Formula	Symmetry	System	Theory	Result
Ru-Pt-Zn-Al compound RuPtZnAl	F-43m	(110) facet, 12.7 Å thick film	rev-vdW-DF2	work function 5.1 eV
MgTl2SiTe3Se	Cm	-	r2SCAN	density 6.100 g/cm³; mean distance to the nearest neighbour 2.679 Å; lattice constant a 6.878 Å; lattice constant b 12.13 Å; lattice constant c 6.928 Å; β of the conventional cell 119.6 °
Mg-Pt-Zn compound MgPt5Zn4	P4/mmm	(101) facet, 8.5 Å thick film	LDA	density of states within about 0.2 eV of the Fermi level 0.319 states/eV per atom
Ir-Rh-Pd compound IrRhPd	P-3m1	(10-10) facet, 4.7 Å thick film	HSE03	work function 5.1 eV
Pb5SSe4	I4/m	(100) surface, 9.6 Å film	HSE06	calculated band gap 1.5 eV
Ag-Ga-Al compound Ag2GaAl4	R-3m	(11-20) facet, 4.5 Å thick film	LDA	density of states within about 0.2 eV of the Fermi level 0.354 states/eV per atom
Ti2CSb (10-10)	P6_3/mmc	13.9 Å thick film	LDA	density of states within about 0.2 eV of the Fermi level 0.820 states/eV per atom
La-Ni-Ga compound LaNiGa3	I-4m2	-	r2SCAN	formation energy -0.6 eV per atom